Calculated properties

C2NbTa (P6_3/mmc) / DFT-r2SCAN / formation energy per atom: -0.69 eV atom⁻¹
Al3Ga5O14Ti (P1) / DFT-PBEsol / formation energy per atom: -2.42 eV atom⁻¹
B4CoGa3O12 (R-3) / DFT-r2SCAN / formation energy per atom: -2.23 eV atom⁻¹
Co3IrMn2Si2 (P-4m2) / DFT-r2SCAN / formation energy per atom: -0.52 eV atom⁻¹
tetragonal AgO / DFT-r2SCAN / formation energy per atom: -0.16 eV atom⁻¹; vs lab value: Ag2O2 (P21/c): formation enthalpy = -5.8 kcal/mol (298 K)
BeTe (Pnma) / HSE06+D3 / formation energy per atom: -0.36 eV atom⁻¹
K8HC13O(OH)7 (P-1) / r2SCAN+rVV10 / formation energy per atom: -0.91 eV atom⁻¹
scheelite GeO4Th / DFT-HSE06 / formation energy per atom: -2.88 eV atom⁻¹
FeSb3Zr3 (Cmc2_1) / DFT-r2SCAN / formation energy per atom: -0.60 eV atom⁻¹
AlCo2Sb (I4/mmm) / DFT-r2SCAN / formation energy per atom: -0.01 eV atom⁻¹
As9Bi7O24 (P1) / DFT-r2SCAN / formation energy per atom: -1.33 eV atom⁻¹
Cu2O7V2 (Cmcm) / r2SCAN+U+rVV10 / formation energy per atom: -1.72 eV atom⁻¹
AsO4Y (P4/nbm) / DFT-r2SCAN / formation energy per atom: -2.56 eV atom⁻¹
LaLuS3 (Pnma) / r2SCAN+rVV10 / formation energy per atom: -2.46 eV atom⁻¹
Mg34SiTe36 (Pm) / r2SCAN+rVV10 / formation energy per atom: -0.96 eV atom⁻¹
2H-MoS2 (P6_3/mmc) / r2SCAN+rVV10 / formation energy per atom: -1.00 eV atom⁻¹; vs lab value: formation enthalpy = -0.954 eV/atom
Bi15NiTi15SbO56 (C2) / DFT-r2SCAN / formation energy per atom: -2.33 eV atom⁻¹
TlZnScSe3 (R3m) / DFT-HSE06 / formation energy per atom: -1.21 eV atom⁻¹
CsY21B28Cl14 (P-3) / r2SCAN+rVV10 / formation energy per atom: -1.23 eV atom⁻¹
Heusler Ru2TiSn (Fm-3m) / DFT-r2SCAN / formation energy per atom: -0.65 eV atom⁻¹
NaO4ScSn (Pmc2_1) / DFT-r2SCAN / formation energy per atom: -2.58 eV atom⁻¹
Ag2O5Sr2 (P4_2/m) / DFT-r2SCAN / formation energy per atom: -1.46 eV atom⁻¹
GeMn4Si3 (R3) / DFT-r2SCAN / formation energy per atom: -0.24 eV atom⁻¹
β-BiFeO3 / r2SCAN+U / formation energy per atom: -1.51 eV atom⁻¹
Nb2SiSe2 (P63/mmc) / DFT-r2SCAN / formation energy per atom: -0.69 eV atom⁻¹
Rb2Y3BO4N2 (R-3m) / r2SCAN0 / formation energy per atom: -2.51 eV atom⁻¹
Pt3Ti2Ta2O12 (Pn-3) / DFT-r2SCAN / formation energy per atom: -2.17 eV atom⁻¹
TlTa6Se8 (P-6) / DFT-r2SCAN / formation energy per atom: -0.79 eV atom⁻¹
LaSn (I4_1/amd) / DFT-r2SCAN / formation energy per atom: -0.90 eV atom⁻¹
Pd3Te2 (Ibam), non-spin-polarized / DFT-r2SCAN / formation energy per atom: -0.34 eV atom⁻¹
CuNbF8 (Cmmm) / r2SCAN+rVV10 / formation energy per atom: -2.55 eV atom⁻¹
Mg2O3V (Immm) / DFT-r2SCAN / formation energy per atom: -2.71 eV atom⁻¹